monoclinic La5Pt2O12 (C2/m, #12)
functional: r²SCAN
vibrational free energy F_vib at T = 50 K: 56 meV per atom
vibrational free energy F_vib at T = 100 K: 54 meV per atom
vibrational free energy F_vib at T = 200 K: 43 meV per atom
vibrational free energy F_vib at T = 298 K: 24 meV per atom
vibrational free energy F_vib at T = 600 K: -73 meV per atom
vibrational free energy F_vib at T = 1000 K: -258 meV per atom

HfCu2P2 (P-3m1)
functional: r²SCAN
intrinsic resistivity at 300 K: 25.0 μΩ·cm

monoclinic AgAlCl5 (C2/c, #15), for T = 300 K
functional: r2SCAN+rVV10
phononic part of the thermal conductivity for heat flow along the crystallographic a axis: 0.43 W m⁻¹ K⁻¹
κL along b: 0.45 W m⁻¹ K⁻¹
κph ∥ c: 0.84 W m⁻¹ K⁻¹

cubic Sn6SiO8 (F-43m, #216), hole carriers
functional: r2SCAN with spin–orbit coupling
(PF/τ)_max (300 K): 26 ×10¹⁰ W/(m K² s)
(PF/τ)_max (600 K): 36 ×10¹⁰ W/(m K² s)
(PF/τ)_max (900 K): 40 ×10¹⁰ W/(m K² s)

tetragonal TaAs (tantalum monoarsenide) (I41md, #109)
functional: r²SCAN
remark: may be too low, without LO-TO splitting
upper limit of the phonon spectrum: 281 cm^-1

chalcopyrite zinc silicon diarsenide
functional: r²SCAN
gravimetric heat capacity (T = 300 K): 0.371 kJ/(kg K)

tetragonal YCu2Si2 (I4/mmm, #139)
functional: r²SCAN
a-axis resistivity at 300 K: 10 μΩ·cm
resistivity ρc at T = 300 K: 9.6 μΩ·cm

hexagonal La3MnFeS7 (P63, #173)
functional: r²SCAN
remark: without LO-TO splitting
highest Γ-point phonon frequency: 378 cm^-1

monoclinic ordered CuBSe1.5S0.5 (C2, #5), for T = 600 K
functional: r²SCAN
median mean free path (MFP) of heat-conducting phonons: 55 nm
median speed of heat-carrying phonons: 3.0 km s⁻¹
median τph (heat carriers): 16 ps

stannite Cu2CdGeSe4 (I-42m), holes
functional: r2SCAN with spin–orbit coupling
remark: The undoped crystal's own electrons and holes change the coefficient by 10 μV/K or more up to 10¹⁹ per cm³ at 300 K, up to 10¹⁹ at 600 K and up to 10²⁰ at 900 K, and the second set's often at heavier doping and lower temperature too. Those values, of which some even have their sign reversed, hang on the gap, and on giving electrons and holes the same relaxation time. r2SCAN usually makes a gap too narrow. HSE06 gives these bands a gap of 0.82 eV
thermopower S with 1e+18 carriers/cm³ at 300 K: 104 μV K⁻¹
thermopower S with 1e+19 carriers/cm³ at 300 K: 320 μV K⁻¹
thermopower S with 1e+20 carriers/cm³ at 300 K: 166 μV K⁻¹
thermopower S with 1e+21 carriers/cm³ at 300 K: 64 μV K⁻¹

CaY2F8 (Fmm2)
functional: r²SCAN
ε∞: 2.23
ionic dielectric constant ε_ion: 6.03
refractive index: 1.49
birefringence: 0.030
sub-bandgap reflectance: 0.039
electronic part of the polarisability (αel): 11.1 Å³ per formula unit

Cu4TiSe4 (I-42m), electrons
functional: r2SCAN with spin–orbit coupling
remark: The undoped crystal's own electrons and holes change the coefficient by 10 μV/K or more up to 10¹⁸ per cm³ at 900 K, and the second set's often at heavier doping and lower temperature too. Those values hang on the gap, and on giving electrons and holes the same relaxation time. r2SCAN usually makes a gap too narrow. HSE06 gives these bands a gap of 2.05 eV
thermopower S with 1e+18 carriers/cm³ at 300 K: -616 μV K⁻¹
thermopower S with 1e+19 carriers/cm³ at 300 K: -419 μV K⁻¹
thermopower S with 1e+20 carriers/cm³ at 300 K: -228 μV K⁻¹
thermopower S with 1e+21 carriers/cm³ at 300 K: -77 μV K⁻¹